Calculated properties

With r2SCAN+rVV10, we obtain for the reaction [C2H6N]* + RuCpEt(CO)2 → [C2H6N]Ru(C5H5)Et(CO)* + CO (RuCpEt(CO)2 = dicarbonyl(cyclopentadienyl)(ethyl)ruthenium) at a full inhibitor layer of bis(dimethylamino)dimethylsilane (bound by SiMe2(NMe2)2 → SiC4H12N* + C2H6N*; 1.1 per nm²) on clean TiN(100) surface (1.78 nm² supercell) (remark: an unconfirmed saddle; its electronic state is in doubt) a Bader charge of the reacting N atom at the transition state of -1.07 e, a Bader charge of the reacting Ru atom at the transition state of 0.90 e and a Bader charge of the reacting C atom at the transition state of 1.13 e.
Calculations on tetrakis(tert-butoxo)hafnium adsorbed on clean a-Al2O3 surface (1.11 nm² slab cell, gas phase at 10 Pa) with transition-state theory on rev-vdW-DF2//r2SCAN+rVV10 (remark: this method missed its lab check on desorption; crowded by its periodic images; one patch of a glass that a learned potential made) yield a log10 of the equilibrium fractional coverage by the intact molecule, ignoring reactions (250 °C) of 0.0.
With optB88-vdW//r2SCAN+rVV10, we obtain for MoO2Cl2 adsorbed on a full inhibitor layer of (dimethylamino)trimethylsilane (bound by SiMe3(NMe2) → SiC3H9* + C2H6N*; 1.2 per nm²), less one molecule per cell, on W(110), with half a layer of O in threefold hollows (2×1) (1.70 nm² cell) (remark: not checked against measurements) a molecular adsorption energy (negative if bound) of -1.95 eV.
With transition-state theory on optB88-vdW//r2SCAN+rVV10, we obtain for the reaction MoOCl4 → MoCl4* + O* on clean (10-10) facet of Ru (0.92 nm² slab cell, gas phase at 10 Pa) (remark: r2SCAN+rVV10 missed its lab check on sticking probabilities; a bond of the adsorbed molecule is much longer than in the gas; a higher saddle may lie on the way; its electronic state is in doubt; r2SCAN+rVV10's magnetism here may be an artefact; the product can fall back, so it assumes a further step that takes 1 s; with estimated vibrations) a log10 of the net rate per site in s⁻¹, ignoring competing reactions (150 °C) of 4.0, a log10 of the net rate per site in s⁻¹, ignoring competing reactions (250 °C) of 3.4, a log10 of the net rate per site in s⁻¹, ignoring competing reactions (350 °C) of 2.8 and a log10 of the net rate per site in s⁻¹, ignoring competing reactions (450 °C) of 2.4.
Calculations on the reaction [C6H5N]H* + Hf(NMe2)4 → [C6H5N]Hf(NMe2)3* + HNMe2 (Hf(NMe2)4 = tetrakis(dimethylamido)hafnium) at a full inhibitor layer of aniline (bound by aniline → C6H6N* + H*; 1.4 per nm²) on dried a-SiO2 with strained, exposed Si sites and 1.4 free OH/nm² (1.45 nm² supercell) with r2SCAN+rVV10 (remark: an unconfirmed saddle; one patch of a glass that a learned potential made; the slab has a lower form) yield a reacting H-N distance at the transition state (shorter of two) of 1.02 Å, a reacting H-N distance at the transition state (longer of two) of 2.24 Å, a reacting Hf-N distance at the transition state (shorter of two) of 2.09 Å and a reacting Hf-N distance at the transition state (longer of two) of 2.88 Å.
With rev-vdW-DF2//r2SCAN+rVV10, we obtain for HfCl4 adsorbed on a full inhibitor layer of aniline (bound by aniline + NH2* → C6H6N* + NH3; 3.8 per nm²) on (001)-oriented monoclinic HfO2 with an aminated surface of 3.8 NH2 bridges and 3.8 OH bridges per nm² (1.06 nm² supercell) (remark: not checked against measurements; the slab has a lower form) a molecular adsorption energy (negative if bound) of -0.47 eV.
With transition-state theory on HSE06-D3(BJ)//r2SCAN+rVV10, we obtain for the reaction [C2H3O2]* + HfCl4 → Cl* + [C2H3O2]HfCl3* at a full inhibitor layer of acetic acid (bound by AcOH + OH* → C2H3O2* + H2O; 4.5 per nm²), less one molecule per cell, on hydroxylated monoclinic ZrO2(-111), with 4.5 bridging OH per nm² (1.33 nm² cell, gas at 10 Pa) (remark: not checked against measurements; a higher saddle may lie on the way; an unconfirmed saddle; in the adsorbed product the ligand only bridges to the surface; with estimated vibrations) a log10 of the reverse rate constant in s⁻¹ (250 °C) of 7.2.
Calculations on the reaction RuCpEt(CO)2 → C9H9O2Ru* + H* (by C-H scission; RuCpEt(CO)2 = dicarbonyl(cyclopentadienyl)(ethyl)ruthenium) on wurtzite CoO(0001) with 5.7 bridging OH per nm² (a model of cobalt's native oxide) (1.40 nm² cell) with r2SCAN+rVV10 yield a Bader charge of the reacting Co atom at the transition state of 1.25 e, a Bader charge of the reacting O atom at the transition state of -1.22 e, a Bader charge of the reacting C atom at the transition state of -0.46 e and a Bader charge of the reacting H atom at the transition state of 0.41 e.
Calculations on the reaction Ru(dmpd)* + H2 → RuH* + Hdmpd on amorphous WO3 with 4.1 OH per nm² (a model of tungsten's native oxide), carrying the product of O-H* + Ru(dmpd)2 → O-Ru(dmpd)* + Hdmpd (1.46 nm² slab cell, gas phase at 10 Pa) with transition-state theory on HSE06-D3(BJ)//r2SCAN+rVV10 (remark: not checked against measurements; a structure isn't fully relaxed; one patch of a glass that a learned potential made; the precursor's own reaction is doubtful; the product can fall back, so it assumes a further step that takes 1 s) yield a log10 of the net rate per site in s⁻¹, ignoring competing reactions (150 °C) of -7.6, a log10 of the net rate per site in s⁻¹, ignoring competing reactions (250 °C) of -8.2, a log10 of the net rate per site in s⁻¹, ignoring competing reactions (350 °C) of -8.7 and a log10 of the net rate per site in s⁻¹, ignoring competing reactions (450 °C) of -9.0.
Calculations on the reaction HfCp(NMe2)3 → Hf(C5H5)(NMe2)2* + NMe2* (HfCp(NMe2)3 = (cyclopentadienyl)tris(dimethylamido)hafnium) at a full inhibitor layer of butanoic acid (bound by nPrCOOH → C4H7O2* + ½ H2; 6.1 per nm²) on clean (111) facet of Cu (1.48 nm² slab cell, gas phase at 10 Pa) with transition-state theory on rev-vdW-DF2//r2SCAN+rVV10 (remark: not checked against measurements; a structure isn't fully relaxed; a surface atom is drawn up, over an unknown barrier; from a constrained structure, not a true saddle; its electronic state is in doubt; with estimated vibrations) yield a log10 of the rate constant of the reaction from the adsorbed state in s⁻¹ (250 °C) of -23.7.
With rev-vdW-DF2//r2SCAN+rVV10, we obtain for AlCl3 adsorbed on a full inhibitor layer of aniline (bound by aniline → C6H6N* + ½ H2; 2.6 per nm²), less one molecule per cell, on bare Mo(110) (1.54 nm² cell) (remark: not checked against measurements) a molecular adsorption energy (negative if bound) of -3.04 eV.
With HSE06-D3(BJ)//r2SCAN+rVV10, we obtain for the reaction Cl* + HfCp(NMe2)3 → NMe2* + Hf(C5H5)Cl(NMe2)2 (HfCp(NMe2)3 = (cyclopentadienyl)tris(dimethylamido)hafnium) on Si(100)-(2×1):Cl with one Cl per dimer atom (1.18 nm² supercell) (remark: r2SCAN+rVV10 missed its lab check on barriers; a lower path may exist) a transition-state energy (relative to the separated reactants) of 0.67 eV.
Calculations on the reaction BuSH → SBu* + H* (by S-H scission, with the H going to the surface's N; BuSH = butanethiol) on uncovered cubic TaN(100) in a distorted form (1.54 nm² slab cell, gas phase at 10 Pa) with transition-state theory on rev-vdW-DF2//r2SCAN+rVV10 (remark: this method missed its lab check on sticking probabilities; a structure isn't fully relaxed; its electronic state is in doubt; the ideal slab's distortion is peculiar to this cell; with estimated vibrations) yield a log10 of the rate constant of the reaction from the adsorbed state in s⁻¹ (250 °C) of 9.9.